{"formula": "reaction Ru(Me-amd)2(CO)2* → Ru(Me-amd)2(CO)* + CO* on Ru(0001) precovered with 13.2 Al per nm²", "case": "1.59 nm² cell, Me-amd: N,N'-dimethylacetamidinate", "xc": "RPBE//rev-vdW-DF2", "remark": "the surface itself rearranges; the search may have missed a lower arrangement of the layer; the reactant is unbound in this method, so this means little", "forward activation barrier from the adsorbed reactant [eV]": 2.65}
{"formula": "CH2CHCH2* → CH2CHCH* + H* on Si-terminated RhSi(011) (MnP type, b < a < c) with 6.3 Cl nm⁻² preadsorbed", "case": "surface cell area 1.58 nm²", "xc": "optB88-vdW//rev-vdW-DF2", "remark": "the same calculation in rev-vdW-DF2 missed its lab check on clean surfaces' barriers; the barrier may be too low, as DFT didn't follow the whole path", "forward activation barrier from the adsorbed reactant [eV]": 1.15, "Ea,rev (from separately adsorbed products) [eV]": 1.16, "transition-state energy relative to that on the clean surface, both referenced to the gas phase [eV]": 0.82}
{"formula": "the reaction Zr(MeCp)2(CH3)* → Zr(MeCp)(CH3)* + (MeCp)* on Al-terminated D023-ZrAl3(110)", "xc": "r2SCAN+rVV10//rev-vdW-DF2", "remark": "the same calculation in rev-vdW-DF2 missed its lab check; the barrier may be far too high, as the path may not begin at the reactant's lowest pose; an earlier saddle may be higher", "forward activation barrier from the adsorbed reactant [eV]": 0.92}
{"formula": "surface reaction CH3CH2OH(ad) → CH3CHOH(ad) + H(ad) on ethylbenzene-modified Mo(110) (1.7 molecules nm⁻²)", "case": "1.75 nm² cell, PhEt: ethylbenzene", "xc": "r2SCAN+rVV10//rev-vdW-DF2", "remark": "the same calculation in rev-vdW-DF2 missed its lab check on clean surfaces' barriers; the search may have missed a lower arrangement of the layer", "forward activation barrier from the adsorbed reactant [eV]": 0.64, "Ea,rev (from separately adsorbed products) [eV]": 1.19}
{"formula": "C2H2* → CHC* + H* on Si-terminated HfSi(210) (b < c < a)", "xc": "RPBE//rev-vdW-DF2", "remark": "the barrier may be too low, as DFT didn't follow the whole path", "forward activation barrier from the adsorbed reactant [eV]": 1.33, "apparent activation energy relative to the gas-phase reactant [eV]": -0.28}
{"formula": "cleavage of CH2CH* into C2H2* and H* on the Al/Cu-terminated (101) surface of θ-phase CuAl2", "xc": "rev-vdW-DF2", "remark": "this method missed its lab check", "forward activation barrier from the adsorbed reactant [eV]": 1.17}
{"formula": "SiH2I2* dissociation to SiHI2* + H* on the (100) face of Ni-terminated δ-Ni2Si, axes chosen so that b < a < c, carrying 5.7 Cl per nm²", "case": "surface cell area 1.05 nm²", "xc": "RPBE//rev-vdW-DF2", "remark": "an adsorbed state may be short-lived; it may split as it lands", "forward activation barrier from the adsorbed reactant [eV]": 0.23}
{"formula": "reaction Co(acac)2* → Co(CH3C(O)CHC(CH2)O)(acac)* + H* on Co/Si-terminated CoSi(100) precovered with 20.5 Co per nm²", "case": "1.56 nm² cell, acac: acetylacetonate", "xc": "rev-vdW-DF2", "remark": "this method missed its lab check on clean surfaces' barriers", "forward activation barrier from the adsorbed reactant [eV]": 0.34, "apparent activation energy relative to the gas-phase reactant [eV]": -3.51, "transition-state energy relative to that on the clean surface, both referenced to the gas phase [eV]": -1.22}
{"formula": "reaction Ti(CH3)2Cp2* → Ti(CH3)2(Cp)* + (Cp)* on Si-terminated C49-TiSi2(021) (axes a < c < b)", "xc": "optB88-vdW//rev-vdW-DF2", "remark": "the same calculation in rev-vdW-DF2 missed its lab check; the path may rise further; the barrier may be far too high, as the path may not begin at the reactant's lowest pose; only an estimate, as no saddle converged", "forward activation barrier from the adsorbed reactant [eV]": 1.41, "apparent activation energy relative to the gas-phase reactant [eV]": 0.10}
{"formula": "(CH3)2NNH2(ads) → CH3N(CH3)NH(ads) + H(ads) on the Pt(111) surface", "xc": "rev-vdW-DF2", "remark": "this method missed its lab check", "forward activation barrier from the adsorbed reactant [eV]": 0.88, "apparent activation energy relative to the gas-phase reactant [eV]": -0.86}
{"formula": "bond scission in SiH4* giving SiH3* + H* on Si-terminated tetragonal WSi2(112) after adsorption of an additional 7.2 Si atoms nm⁻²", "case": "surface cell area 1.24 nm²", "xc": "rev-vdW-DF2", "remark": "this method missed its lab check on clean surfaces' barriers", "forward activation barrier from the adsorbed reactant [eV]": 0.72, "apparent activation energy relative to the gas-phase reactant [eV]": 0.43, "transition-state energy relative to that on the clean surface, both referenced to the gas phase [eV]": 0.20}
{"formula": "*H2O → *OH + *H on NiAl(100) (Al-terminated)", "xc": "rev-vdW-DF2", "remark": "this method missed its lab check", "forward activation barrier from the adsorbed reactant [eV]": 0.27, "apparent activation energy relative to the gas-phase reactant [eV]": -0.60}
{"formula": "reaction Si2H6* → 2 SiH3* on Si-terminated tetragonal MoSi2(112) precovered with 1.8 C6H6 per nm²", "case": "surface cell area 1.65 nm²", "xc": "r2SCAN+rVV10//rev-vdW-DF2", "remark": "the same calculation in rev-vdW-DF2 missed its lab check on clean surfaces' barriers", "forward activation barrier from the adsorbed reactant [eV]": 1.08, "apparent activation energy relative to the gas-phase reactant [eV]": 0.59}
{"formula": "the reaction SiCl3F* → SiCl2F* + Cl* on Si-terminated ZrSi2(021) (axes c < a < b)", "xc": "optB88-vdW//rev-vdW-DF2", "remark": "the same calculation in rev-vdW-DF2 missed its lab check; DFT didn't follow the whole path", "forward activation barrier from the adsorbed reactant [eV]": 0.27, "apparent activation energy relative to the gas-phase reactant [eV]": -0.19}
{"formula": "the reaction Al(CH3)3* → Al(CH3)2* + CH3* on Al-terminated γ-TiAl(110) precovered with 8.8 CH3 per nm²", "case": "1.37 nm² cell", "xc": "rev-vdW-DF2", "remark": "this method missed its lab check on clean surfaces' barriers; the surface itself rearranges; an adsorbed state may be short-lived; it may split as it lands; the layer has a lower arrangement that the search missed; the saddle has no imaginary mode on a rigid slab; the layer rearranges into a higher form than its reference, and a lower one may exist; the search may have missed a lower arrangement of the layer; may include a further rebuilding of the surface; the layer is metastable", "forward activation barrier from the adsorbed reactant [eV]": 1.92}
{"formula": "SiH3Cl* → SiH3* + Cl* step on CsCl-type RuSi(110) with Ru/Si termination and a tmm precoverage of 2.1 nm⁻²", "case": "0.97 nm² cell, tmm: trimethylenemethane", "xc": "r2SCAN+rVV10//rev-vdW-DF2", "remark": "the same calculation in rev-vdW-DF2 missed its lab check on clean surfaces' barriers; it may split as it lands; the barrier may be too high, as the path starts above the reactants' lowest state; the path may rise further; only an estimate, as no saddle converged", "forward activation barrier from the adsorbed reactant [eV]": 0.76}
{"formula": "reaction Co(acac)2* → Co(CH3C(O)CHC(CH2)O)(acac)* + H* on Si-terminated CoSi2(111) precovered with 5.4 Cl per nm²", "case": "1.49 nm² cell, acac: acetylacetonate", "xc": "optB88-vdW//rev-vdW-DF2", "remark": "the same calculation in rev-vdW-DF2 missed its lab check on clean surfaces' barriers", "forward activation barrier from the adsorbed reactant [eV]": 0.90, "apparent activation energy relative to the gas-phase reactant [eV]": -1.97}
{"formula": "reaction Al(CH3CH(CH2)CH3)3* → Al(CH3CH(CH2)CH3)2* + CH3CH(CH2)CH3* on Al-terminated RuAl(100) precovered with 1.9 Me-amd per nm²", "case": "1.61 nm² cell, Me-amd: N,N'-dimethylacetamidinate", "xc": "RPBE//rev-vdW-DF2", "remark": "the barrier may be far too high, as the path may not begin at the reactant's lowest pose; the saddle has no imaginary mode on a rigid slab; the reactant is unbound in this method, so this means little", "forward activation barrier from the adsorbed reactant [eV]": 0.04}
{"formula": "the reaction Al(CH3)2Cl* → Al(CH3)2* + Cl* on Al-terminated Al3Ti(110) precovered with 6.4 I per nm²", "case": "1.4 nm² cell", "xc": "optB88-vdW//rev-vdW-DF2", "remark": "the same calculation in rev-vdW-DF2 missed its lab check on clean surfaces' barriers; the surface itself rearranges; the layer rearranges into a lower form than its reference; an adsorbed state may be short-lived; the layer has a lower arrangement that the search missed; the saddle has no imaginary mode on a rigid slab; counts from the reactant's rearranged layer; the top may be too high, as its layer is in a higher form than the reactant's", "forward activation barrier from the adsorbed reactant [eV]": 0.73}
{"formula": "the reaction Al(C2H5)2(Cp)* → Al(C2H5)2* + (Cp)* on Al/Cu-terminated η2-CuAl(001) (axes b < c < a)", "xc": "RPBE//rev-vdW-DF2", "remark": "an adsorbate's ring lies on the surface, and has nearly left its metal; the reactant is unbound in this method, so this means little", "forward activation barrier from the adsorbed reactant [eV]": 0.24}
{"formula": "the reaction CH2CH* → CH2* + CH* on Al-terminated Ni2Al3(10-11)", "xc": "r2SCAN+rVV10//rev-vdW-DF2", "remark": "the same calculation in rev-vdW-DF2 missed its lab check", "forward activation barrier from the adsorbed reactant [eV]": 1.07}
{"formula": "reaction Ir(EtCp)(CO)2* → Ir(EtCp)(CO)* + CO* on Ir(111) precovered with 7.4 O per nm²", "case": "surface cell area 1.61 nm²", "xc": "rev-vdW-DF2", "remark": "this method missed its lab check on clean surfaces' barriers; the saddle has no imaginary mode on a rigid slab", "forward activation barrier from the adsorbed reactant [eV]": 0.51, "apparent activation energy relative to the gas-phase reactant [eV]": -1.51}
{"formula": "the reaction SiClCH3* → CH3* + SiCl* on Ni/Si-terminated NiSi(010) (axes b < a < c)", "xc": "rev-vdW-DF2", "remark": "this method missed its lab check", "forward activation barrier from the adsorbed reactant [eV]": 0.74}
{"formula": "reaction H2* → 2 H* on Si-terminated PtSi(011) (axes b < a < c) precovered with 5.1 CH3 per nm²", "case": "surface cell area 1.58 nm²", "xc": "rev-vdW-DF2", "remark": "this method missed its lab check on clean surfaces' barriers", "forward activation barrier from the adsorbed reactant [eV]": 0.77, "Ea,rev (from separately adsorbed products) [eV]": 0.63, "apparent activation energy relative to the gas-phase reactant [eV]": 0.72, "transition-state energy relative to that on the clean surface, both referenced to the gas phase [eV]": 0.35}
{"formula": "the reaction Rh(acac)(cod)* → Rh(CH3C(O)CHC(CH2)O)(cod)* + H* on Rh(211) precovered with 7.9 NH per nm²", "case": "1.78 nm² cell, acac: acetylacetonate, cod: 1,5-cyclooctadiene", "xc": "rev-vdW-DF2", "remark": "this method missed its lab check on clean surfaces' barriers", "forward activation barrier from the adsorbed reactant [eV]": 1.16}
{"formula": "the reaction Hf(N(CH3)2)(NH3)(Cp)* → Hf(HN(CH3)2)(NH2)(Cp)* on Hf/N-terminated HfN(100)", "xc": "r2SCAN+rVV10//rev-vdW-DF2", "remark": "the same calculation in rev-vdW-DF2 missed its lab check; only an estimate, as no saddle converged", "forward activation barrier from the adsorbed reactant [eV]": 1.38}
{"formula": "H loss from NH3* to give NH2* and H* on the Si-terminated (10-12) facet of NbSi2 already carrying 5.9 N adatoms per nm²", "case": "surface cell area 1.53 nm²", "xc": "RPBE//rev-vdW-DF2", "remark": "the surface itself rearranges; the layer rearranges into a lower form than its reference; an adsorbed state may be short-lived; the layer has a lower arrangement that the search missed; counts from the reactant's rearranged layer; the top may be too high, as its layer is in a higher form than the reactant's", "forward activation barrier from the adsorbed reactant [eV]": 1.32}